{"formula": "zinc blende GaSb", "xc": "GGA-PBE", "formation energy from the elements [eV atom⁻¹]": -0.17, "measured": "formation enthalpy = -44 kJ/mol (zincblende, 298 K)"}
{"formula": "NaCuC2", "sg": "#123", "xc": "r2SCANh", "formation energy from the elements [eV atom⁻¹]": 0.28}